DFT results

Hf2TiSe6 (space group C2/m) by rev-vdW-DF2 (remark: doubtful: the gap is so narrow that the bands may be crossed or inverted) → theoretical bandgap 0.05 eV
ordered GaP0.2As0.2Sb0.6 (space group R3m) by DFT-HSE06 → theoretical bandgap 0.00 eV
In4N2AsSb (space group Pmm2) by DFT (LDA) → theoretical bandgap 0.00 eV
LiHf2N3 (space group P-3m1) by DFT-HSE06 → theoretical bandgap 2.92 eV
LaZnPb (space group P6_3mc) by optPBE-vdW → theoretical bandgap 0.00 eV
Zr3CuAu2Ga3Sn3 (space group P-1), -3% biaxial strain in the (010) plane by DFT-r2SCAN → theoretical bandgap 0.00 eV
InAl3P3As (space group P3m1) by DD-RSH-CAM → theoretical bandgap 2.23 eV
W2SO5 (space group P4mm) by DFT-HSE06 → theoretical bandgap 1.64 eV
ordered MgAs0.5P3.5 (space group P1), -2% biaxial strain in the (001) plane by PBEsol0+SOC → theoretical bandgap 1.52 eV
Pt4Zn (space group I4/m) by DFT-r2SCAN → theoretical bandgap 0.00 eV
ZnO (space group F-43m), +2.4% uniaxial strain along [001], other dimensions held by GW (G₀W₀@r²SCAN) → theoretical bandgap 2.22 eV [measured: unstrained ZnO (zinc blende, F-43m): band gap 3.27 eV]
TlMnF6 (space group R-3) by PBEsol+DMFT → theoretical bandgap 1.63 eV
Hf2MoNi (space group P4/mmm) by vdW-DF3-opt1 → theoretical bandgap 0.00 eV
BaBi2Al2O7 (space group R32), -0.75% biaxial strain in the (0001) plane by DD-PBE0 → theoretical bandgap 5.70 eV
SrAu2ZnSn (space group I-4m2) by DFT-HSE06 → theoretical bandgap 0.00 eV
CrGa2S4 (space group P-3m1), +1.5% biaxial strain in the (0001) plane by PBEsol+DMFT → theoretical bandgap 0.00 eV
Sn4S5O (space group Cm) by DFT-HSE06 → theoretical bandgap 1.76 eV
TiTa3Zr2N6 (space group R32) by HSE03 → theoretical bandgap 0.00 eV
Ca2ThS4 (space group Cmmm), -1.5% uniaxial strain along [001] by DFT-HSE06 → theoretical bandgap 3.32 eV
InAlPSb (space group Pmm2), -3% biaxial strain in the (001) plane, other dimensions held by r²SCAN0 → theoretical bandgap 1.68 eV
SrZnNCl (space group Cm) by HISS → theoretical bandgap 3.26 eV
Cd4PbS3Se2 (space group Imm2) by r²SCAN0 → theoretical bandgap 3.11 eV
NaCuCdS2 (space group P3m1) by DFT-HSE06 → theoretical bandgap 1.23 eV
ordered Ga0.6Al0.4P0.4Sb0.6 (space group R3m), on the lattice of Ga3Al2As2Sb3 by DFT-PBEsol → theoretical bandgap 0.00 eV
ordered Ge0.4Sn0.6 (space group R3m), +4.5% biaxial strain in the (0001) plane, other dimensions held by DFT-PBEsol → theoretical bandgap 0.00 eV
ordered Sn0.25Si0.375Ge0.375 (space group Pm), -1% uniaxial strain along [001] by r²SCAN+rVV10 → theoretical bandgap 0.20 eV
BiGaSb2S6 (space group R3m), on the lattice of BiInSb2S6 by M08-HX → theoretical bandgap 3.16 eV
Ca2PdNiZn (space group Imm2), +3% biaxial strain in the (001) plane by DFT-PBEsol → theoretical bandgap 0.00 eV
InGeGaSe3 (space group Fmm2) by DFT-r2SCAN → theoretical bandgap 0.00 eV
Y2TeSe (space group R3m), +0.75% uniaxial strain along [11-20] by HSE12s → theoretical bandgap 0.00 eV
GdTaO4 (space group P2/c), -2% biaxial strain in the (001) plane by DFT-HSE06 → theoretical bandgap 5.74 eV
Pb4ZnSe2Te3 (space group R3m), on the lattice of Pb4CdSe2Te3 by DFT-HSE06 → theoretical bandgap 1.04 eV